Simulation summary

LaLuSiO5 (P21/c) was studied in hybrid DFT (HSE06), where its computed minimum direct band gap equals 6.29 eV. Within r2SCAN+rVV10, monoclinic VO2(OH)·H2O (Pc) is found to have a formation energy of -1.67 eV/atom. The (001) facet of tetragonal Ti6MnCu4Cd2 (I4/mmm) was studied in DFT (r2SCAN), where its hydrogen adsorption energy calculated with the r²SCAN functional equals 0.30 eV. Within DFT (r2SCAN), tetragonal BaYGe (I4/mmm) is found to have a magnetic moment of 0.00 μB per atom.